Calculated properties

Task: estimate the r2SCAN result for the (0001) surface of D024 HfPd3 (P63/mmc) (11.6 Å film) (remark: doubtful: it includes the strain energy of another functional's geometry).
Answer: E_surf 1.75 J m⁻²

Q: What does PBEsol give for the (11-20) surface of Zn5S4Se (R3m) (5.7 Å film)?
A: The E_surf is 0.50 J m⁻².

Q: What does PBE give for a (110) slab of tetragonal TiNbRu₂ intermetallic (P4/mmm, tetragonal) (film 4.4 angstroms in thickness)?
A: The E_surf is 2.14 J m⁻².

Q: What does PBE give for a (100) slab of monoclinic TiTaGeSi₃ (C2, monoclinic) (film 8.5 angstroms in thickness)?
A: The E_surf is 1.82 J m⁻².

Task: estimate the PBEsol result for a (001) slab of orthorhombic AuCuSn₂ intermetallic (Pnnm, orthorhombic) (film 8.6 angstroms in thickness).
Answer: E_surf 0.88 J m⁻²

Task: estimate the Stillinger-Weber (force field) result for a (101̄0) slab of hexagonal ZnS (film 9.8 angstroms in thickness).
Answer: E_surf 1.03 J m⁻²

Q: What does WC give for a (101̄0) slab of rhombohedral AuAg intermetallic (R3̄m, rhombohedral) (film 5.1 angstroms in thickness) (remark: doubtful: it includes the strain energy of another functional's geometry)?
A: The E_surf is 1.07 J m⁻².

Task: estimate the RPBE result for a (100) slab of monoclinic tungsten molybdenum silicide W₂MoSi₆ (C2/m, monoclinic) (film 3.9 angstroms in thickness) (remark: doubtful: it includes the strain energy of another functional's geometry).
Answer: E_surf 2.13 J m⁻²

Task: estimate the PET-OMAD-S (machine-learned potential) result for a (112̄0) slab of rhombohedral Cd₃Zn₂S₃Se₂ (R3m, rhombohedral) (film 8.1 angstroms in thickness).
Answer: E_surf 0.39 J m⁻²

Task: estimate the PW91 result for a (112̄0) slab of hexagonal HfZr intermetallic (P6̄m2, hexagonal) (film 6.3 angstroms in thickness) (remark: doubtful: it includes the strain energy of another functional's geometry).
Answer: E_surf 1.77 J m⁻²

Task: estimate the MS2 result for the (010) surface of BiSeCl (Pnma) (8.3 Å film) (remark: doubtful: it includes the strain energy of another functional's geometry).
Answer: E_surf 0.29 J m⁻²

Task: estimate the EAM (force field) result for a (111) slab of fcc Ru (film 15.2 angstroms in thickness).
Answer: E_surf 2.67 J m⁻²

Task: estimate the PBE result for a (010) slab of monoclinic HfO₂ (film 5.2 angstroms in thickness) (remark: doubtful: it includes the strain energy of another functional's geometry).
Answer: E_surf 2.62 J m⁻²

Task: estimate the PBE result for a (100) slab of orthorhombic Ni₂GeSi (Pmn2₁, orthorhombic) (film 8.5 angstroms in thickness).
Answer: E_surf 1.62 J m⁻²

Task: estimate the Buckingham (force field) result for a (110) slab of rutile TiO₂ (P4₂/mnm, tetragonal) (film 12.9 angstroms in thickness).
Answer: E_surf 1.77 J m⁻²
When TiO2 (rutile, P42/mnm) is measured, the mean surface energy is 2.2 J/m² (surface enthalpy).

Task: estimate the SCC-DFTB (tight binding) result for a (110) slab of Si-II (film 6.7 angstroms in thickness).
Answer: E_surf 1.12 J m⁻²
In experiments on Si (Fd-3m), the surface energy is 1.81 J/m² (single crystal, (110) face, double cantilever beam).